transition-state theory on r2SCAN+rVV10 predicts that the etch step (*O)SiF3 + HF(g) → *OH + SiF4(g) (HF breaking the last Si-O back bond; once the site has reacted with 2 HF) on α-cristobalite SiO$_2$(101) surface with a coverage of 4.9 F/nm² (1.63 nm² cell) (remark: this method missed its lab check on barriers) has a decadic logarithm of the barrier-crossing frequency per vacant site in s⁻¹ from the gas at 1 Torr and 25 °C of -11.0, a decadic logarithm of the barrier-crossing frequency per vacant site in s⁻¹ from the gas at 1 Torr and 250 °C of -5.4, a decadic logarithm of the barrier-crossing frequency per vacant site in s⁻¹ from the gas at 1 Torr and 600 °C of -2.3, a log₁₀[k(25 °C)/s⁻¹] for reaction from the adsorbed complex of -7.8, a log₁₀[k(250 °C)/s⁻¹] for reaction from the adsorbed complex of 0.6 and a log₁₀[k(600 °C)/s⁻¹] for reaction from the adsorbed complex of 5.0.
transition-state theory on HSE06-D3(BJ)//r2SCAN+rVV10 predicts that the reaction Si-H* + AlMe3 → Si-AlMe2* + CH4 (ligand exchange on a hydrogen-ended surface) on Si(111) slab whose topmost Si atoms each carry one H (1.15 nm² cell) (remark: not checked against measurements) has a log10 of the number of barrier crossings per second per free site from the gas at 1 Torr and 100 °C of -7.1, a log10 of the number of barrier crossings per second per free site from the gas at 1 Torr and 200 °C of -5.5, a log10 of the number of barrier crossings per second per free site from the gas at 1 Torr and 300 °C of -4.5, a log10 of the number of barrier crossings per second per free site from the gas at 1 Torr and 400 °C of -3.8, a log10(k$_f$/s⁻¹) at 100 °C starting from the adsorbed pre-reaction complex of -2.3 and a log10(k$_f$/s⁻¹) at 200 °C starting from the adsorbed pre-reaction complex of 0.7.
transition-state theory on r2SCAN+rVV10 predicts that the reaction Si2H6(g) → Si2H5* + H* (dissociative adsorption; Si2H5 goes to the Ge atom and H to the Si atom) at the two atoms of one dimer (bare Ge and bare Si) on clean Ge(001)-(2×1) (2.56 nm² cell) (remark: this method missed its lab check on barriers) has a log10 of the number of barrier crossings per second per free site from the gas at 1 Torr, 300 °C of 3.6, a log10 of the number of barrier crossings per second per free site from the gas at 1 Torr, 400 °C of 3.3, a log10 of the number of barrier crossings per second per free site from the gas at 1 Torr, 500 °C of 3.1, a lg(k/s⁻¹), adsorbed state → TS, at 300 °C of 9.6, a lg(k/s⁻¹), adsorbed state → TS, at 400 °C of 9.9 and a lg(k/s⁻¹), adsorbed state → TS, at 500 °C of 10.2.